Computed values

rhombohedral GaAl$_3$As$_3$Bi(11$\bar{2}$0) surface (R3m), 4.1 Å thin film by DFT (PBEsol) → calculated band gap 1.55 eV
monoclinic BiSb$_3$SeTe$_5$ (Cm) by PET-MAD-S 1.6+D3(BJ) (machine-learned potential) (remark: without LO-TO splitting) → maximum zone-center phonon frequency (no LO-TO splitting) 177 1/cm
tetragonal CuH$_2$ (P4$_2$/mnm) by PET-MAD-S 1.6 (machine-learned potential) → formation enthalpy 0.28 eV atom⁻¹
4H-Ge(0001) surface, H-passivated thin film, t = 13.3 Å by LAK → electron affinity (EA) 3.89 eV
rocksalt HfC, neutral interstitial hydrogen, 32 atoms/cell by r2SCAN meta-GGA → largest host-atom relaxation distance 0.084 Å
rhombohedral AgCu(11$\bar{2}$0) surface (R$\bar{3}$m), 9.6 Å thin film by r2SCAN meta-GGA → surface energy 1.15 J/m^2
orthorhombic InBAsP (I2$_1$2$_1$2$_1$) by MACE-MPA-0 (machine-learned potential) → mean atomic volume 19.5 Å^3/atom
rhombohedral LaAgO$_2$ (R$\bar{3}$m) by HSE06@PBE → calculated band gap 4.27 eV